Within vdW-DF3-opt2, orthorhombic AuCaIr in Imma, no. 74 is found to have a density of states N(E) averaged over approximately E_F ± 0.4 eV of 0.648 states/eV per atom. Within DFT (PBEsol), Ba2SrCaP2O in Immm is found to have a Voigt–Reuss–Hill shear modulus of 32.32 GPa, a Hill-averaged Young's modulus of 80.49 GPa, a highest Γ-point phonon frequency of the simulation cell of 385.9 cm-1, a Ba2Sr2P2O–Ba2Ca2P2O mixing energy (I4/mmm endmembers as reference) of 10.98 meV/atom, a Poisson's ratio (Voigt–Reuss–Hill average) of 0.245 and a longitudinal wave velocity of the polycrystalline aggregate of 4.700 km s⁻¹. monoclinic ordered Hg0.75Zn0.25S (010) in Cm, no. 8 (4.0 Å film) was studied in HISS+SOC, where its theoretical direct band gap equals 2.761 eV. A neutral Si vacancy (site 7 of 7) in Si7C5 in Pm (24-atom cell) was studied in HSE06 hybrid DFT, where its density of states N(E) averaged over approximately E_F ± 0.4 eV equals 0.112 states/eV per atom.